| formula | symmetry | theory | result |
|---|---|---|---|
| CaCu4ZnGa2 | R-3m | DFT (r2SCAN) | average net Bader charge per Ca atom 1.40 e; average net Bader charge per Cu atom -0.35 e; average net Bader charge per Zn atom 0.17 e; average net Bader charge per Ga atom -0.08 e |
| Ba2RuCuN | P4/mmm | r2SCAN+rVV10 | n(Ba 5p) per atom summed over filled states 6.0; centre of gravity of the occupied Ba 5p states with respect to the Fermi energy -13.42 eV; n(Ru 4d) per atom summed over filled states 7.2; centre of gravity of the occupied Ru 4d states with respect to the Fermi energy -1.75 eV; n(Cu 3d) per atom summed over filled states 9.9; centre of gravity of the occupied Cu 3d states with respect to the Fermi energy -2.47 eV |
| UHTeI | R3m | hybrid DFT (HSE06) | calculated bandgap energy 1.72 eV |
| Yb2Co17 | P63/mmc | DFT (r2SCAN) | Yb-projected spin moment magnitude from a calculation with spin-orbit coupling 0.16 μ_B; Co-projected spin moment magnitude from a calculation with spin-orbit coupling 1.90 μ_B; net spin magnetisation including spin-orbit coupling 29.58 μB per formula unit |
| BaLu2F8 | C2/m | DFT (r2SCAN) | conduction-band density-of-states effective mass 0.66 m_e; electron effective density of states (Nc) at 300 K 1.3e+19 per cm³; gap to the next-higher conduction band 0.77 eV; effective mass of holes 5.7 m_e; hole DOS mass m_dh 5.6 m_e; 300 K effective density of valence-band states N_V 3.3e+20 per cm³ |
| LiPtInO4 | Imma | DFT (r2SCAN) | formation energy per atom -1.43 eV per atom |
| (H3O)Cl·H2O | P21/c | r2SCAN+rVV10 | effective mass of electrons at an angle of 19° to the normal of the ab plane 0.43 m_e; electron effective mass along b 0.44 m_e; electron effective mass at 19° from the a axis 0.46 m_e |
| La2TiVS6 | P21/c | DFT (r2SCAN) | critical temperature for antiferromagnetic order 48 K; mean-field ordering temperature 64 K; asymptotic Curie temperature -78 K; energy span of the magnon dispersion 12 meV; maximum spin wave speed c_max 8.9 km/s; slowest spin-wave velocity v_sw 5.1 km/s |
| LaIr2Ga5 | Immm | DFT (r2SCAN) | formation energy per atom -0.65 eV per atom |
| C7H5CdN3S2 | P21/c | r2SCAN+rVV10 | n(H 1s) per atom summed over filled states 0.7; H 1s-band center vs. VBM (occupied states) -5.98 eV; n(S 3p) per atom summed over filled states 4.4; S 3p-band center vs. VBM (occupied states) -2.13 eV |
| Ba5Zn2(BO3)4F2 | C2/c | r2SCAN shifted to the HSE06 gap | absorption threshold for vertical transitions at α = 1 μm⁻¹ 6.17 eV; calculated energy difference ΔE (absorption onset minus band gap) 0.68 eV; absorption threshold for vertical transitions at α = 10 μm⁻¹ 7.09 eV; absorption coefficient at 589 nm from direct transitions 0.00 per μm; ideal solar cell efficiency η (thickness L = 0.5 μm, direct absorption) 0.0 % |
| Eu2Pt3Si5 | Ibam | DFT (r2SCAN) | ε_2^inter(0.5 eV) 77; ε_2^inter(0.75 eV) 54; ε_2^inter(1 eV) 39; ε_2^inter(1.25 eV) 26; ε_2^inter(1.5 eV) 19; ε_2^inter(2 eV) 13 |
| CsK2CdH5 | I4/mcm | DFT (r2SCAN) | K NQCC (absolute value) 2.05 MHz; frequency of the uppermost K NQR line 1.06 MHz; V_zz(Cd) -4.16 ×10²¹ V/m²; η of the EFG at Cd 0.00 |
| TlSbO2 | C2/c | r2SCAN+rVV10 | average net Bader charge per Tl atom 0.70 e; average net Bader charge per Sb atom 1.85 e; average net Bader charge per O atom -1.27 e |
| Ti3Se2S4 | P3m1 | r2SCAN+rVV10 | ε_2^inter(0.5 eV) 1.3; ε_2^inter(0.75 eV) 8.3; ε_2^inter(1 eV) 10; ε_2^inter(1.25 eV) 12; ε_2^inter(1.5 eV) 21; ε_2^inter(2 eV) 13 |
| CsRbSr2Bi2 | P4mm | r2SCAN+rVV10 | calculated bandgap energy 1.10 eV |